DFT results

crystal & space group & case & theory & remark & E$_{surf}$ [J/m²] & expt. \\
\hline
Hg$_2$Cd$_3$SeTe$_4$ (100) surface & Imm2, #44 & 4.6 Å film & PBEsol+D3(BJ) & doubtful: it includes the strain energy of another functional's geometry & 0.46 & - \\
IrRh2Co4 & C2/m & (100) surface, 4.2 Å film & r²SCAN & doubtful: it includes the strain energy of another functional's geometry & 2.25 & - \\
intermetallic MoPd$_{12}$ (001) surface & Im$\bar{3}$, #204 & 7.3 Å film & WC & doubtful: it includes the strain energy of another functional's geometry & 2.03 & - \\
intermetallic Pt$_3$Sn$_4$ (110) surface & C2/m, #12 & 8.0 Å film & HISS & doubtful: it includes the strain energy of another functional's geometry & 1.18 & - \\
intermetallic NbV$_2$Ga$_2$ (001) surface & C2/m, #12 & 4.8 Å film & HSE06 & doubtful: it includes the strain energy of another functional's geometry & 1.56 & - \\
intermetallic TiAl$_8$ (001) surface & I4/mmm, #139 & 7.8 Å film & EAM (force field) & - & 0.77 & - \\
intermetallic V$_5$Ir (010) surface & Cmmm, #65 & 12.5 Å film & LDA & doubtful: it includes the strain energy of another functional's geometry & 3.65 & - \\
magnesium lead tin selenide MgPbSnSe$_3$ & P3m1, #156 & (11$\bar{2}$0) surface plane, 4.1 Å film & PBEsol & - & 0.24 & - \\
ferroelectric orthorhombic ZrO$_2$ (110) surface & - & 3.6 Å film & rigid-ion Morse (force field) & - & 2.27 & ZrO2 (monoclinic, P21/c): mean surface energy = 1.9 J/m² (surface enthalpy, derived from calorimetric data) \\
titanium iridium silicide Ti$_2$IrSi$_2$ & P4/mbm, #127 & (100) surface plane, 6.1 Å film & r²SCAN & - & 2.33 & - \\
vanadium rhodium carbide V$_2$RhC & R3m, #160 & (11$\bar{2}$0) surface plane, 5.7 Å film & r²SCAN & - & 3.00 & - \\
strontium tantalum fluoride SrTaF$_7$ & P2$_1$/m, #11 & (010) surface plane, 10.8 Å film & PBEsol & - & 0.23 & - \\
NiCuSb2 & P-3m1 & (11-20) surface, 6.1 Å film & MACE-MPA-0 (machine-learned potential) & - & 0.71 & - \\
fluorite NpO$_2$ (110) surface & - & 7.5 Å film & HISS & doubtful: it includes the strain energy of another functional's geometry & 1.42 & - \\
intermetallic Au$_6$Zn$_8$Ga (0001) surface & R$\bar{3}$, #148 & 10.7 Å film & HSE06 & doubtful: it includes the strain energy of another functional's geometry & 1.02 & - \\
Rh3In & Pmmn & (001) surface, 9.5 Å film & PET-MAD-S 1.6 (machine-learned potential) & - & 1.66 & - \\
intermetallic Fe$_3$Co$_2$Ni (110) surface & P4mm, #99 & 3.5 Å film & HISS & doubtful: it includes the strain energy of another functional's geometry & 1.50 & - \\
hexagonal Pt$_3$U (0001) surface & - & 7.4 Å film & r²SCAN & doubtful: the cell isn't fully relaxed & 1.38 & - \\
intermetallic Ti$_4$Ru (11$\bar{2}$0) surface & R$\bar{3}$m, #166 & 4.4 Å film & PBEsol & - & 2.16 & - \\
intermetallic Pd$_2$NiAu$_3$Sn$_6$ (110) surface & C2/m, #12 & 4.0 Å film & SOGGA & doubtful: it includes the strain energy of another functional's geometry & 0.96 & - \\
TaVB3 & Cmcm & (001) surface, 7.6 Å film & PBEsol & - & 3.53 & - \\
cesium sodium hydride CsNa$_2$H$_3$ & Immm, #71 & (010) surface plane, 9.5 Å film & HSE06 & - & 0.20 & - \\
Ca4BiTe2I & I4/mmm & (100) surface, 6.3 Å film & PBEsol & - & 0.33 & - \\
intermetallic Ta$_5$WRu$_4$ (110) surface & P4/mmm, #123 & 9.0 Å film & HSE06 & doubtful: it includes the strain energy of another functional's geometry & 2.39 & - \\
tantalum vanadium germanide TaVGe & Pnma, #62 & (010) surface plane, 6.8 Å film & r²SCAN & - & 2.69 & - \\
La3GeS2 & Immm & (001) surface, 18.8 Å film & LDA & doubtful: it includes the strain energy of another functional's geometry & 0.98 & - \\
AuCa$_2$O$_2$Br (11$\bar{2}$0) surface & R$\bar{3}$m, #166 & 9.4 Å film & HSE06 & - & 0.67 & - \\
lanthanum platinum aluminum silicide LaPtAlSi$_2$ & I4mm, #107 & (100) surface plane, 10.9 Å film & HISS & doubtful: it includes the strain energy of another functional's geometry & 1.10 & - \\
K2NiF6 & Fm-3m & (111) surface, 14.0 Å film & PET-OMAD-S (machine-learned potential) & - & 0.11 & - \\
intermetallic TiW$_2$ (110) surface & I4/mmm, #139 & 11.1 Å film & EAM (force field) & - & 2.08 & - \\
Ba3Mg2Zn & P4/mmm & (110) surface, 11.6 Å film & MACE-MPA-0 (machine-learned potential) & - & 0.34 & - \\
scandium selenide Sc$_2$Se$_3$ & P2$_1$/m, #11 & (010) surface plane, 5.7 Å film & r2SCAN+D3(BJ)-ATM & - & 0.96 & - \\